Computed values

r2SCAN gives Li$_{2}$MgO$_{8}$P$_{2}$Sr in P-3 a theoretical energy gap of 6.77 eV.